Simulation summary

At the PBEsol level, Fe2Co3 (P3m1, trigonal) ([0001] axis strained uniaxially by -2%) (remark: doubtful) shows a N(E) within ~0.2 eV of EF of 1.298 states/eV per atom and a spin polarization near the Fermi level of -36.17 %.
At the r2SCAN level, Zn2Ti2SnO8 (C2/m, monoclinic) shows a volume per atom of 11.6 Å³/atom.